| Compound | Space group | System | Functional | Remark | Result |
|---|---|---|---|---|---|
| Ta₂Ru₈Al₇Ge | #38 | - | revTPSS | - | formation energy -0.7 eV per atom |
| In32Sb2Te15S31 | Cm | - | HSEsol | - | volume 32 Å³ per atom |
| yttrium arsenate | #63 | - | r2SCAN | - | net magnetic moment 0.0 μB per atom |
| GaO | Pbca | - | r2SCAN | - | formation energy -1.8 eV per atom |
| Ti₃Ni₂Pt₆Cu | #123 | - | r2SCAN | the magnetic order is undecided | net magnetic moment 0.0 μB per atom |
| CaNi₃O₆ | #148 | - | r²SCAN+U | - | density 4.43 g/cm³; energy above competing phases 11 meV/atom |
| chalcopyrite GaAlAs2 | I-42d | interstitial H | r²SCAN, against HSE06's band edges | - | defect's donor level, below the conduction-band bottom 1.24 eV; defect's acceptor level, above the valence-band top 0.84 eV; defect's deepest level, from the nearer band edge 0.84 eV; formation energy of interstitial H⁺ at the valence-band top 1.24 eV |
| LuZnBe(PO₄)F₄ | #119 | - | HSE06 | - | theoretical band gap 6.3 eV |
| Lu₂TaSnC₂ | #194 | - | r2SCAN | - | shear modulus 103 GPa; Young's modulus 248 GPa |
| LuGe₂O₅F | #62 | - | r2SCAN | - | formation energy -2.5 eV per atom |
| WCo₃Ge₄ | #146 | - | r2SCAN | - | bulk modulus 168 GPa |
| NiPtSi | P4/nmm | (001) surface, sites: 1 | RPA, on RPBE's structures | - | adsorption energy of H in the RPA -0.23 eV |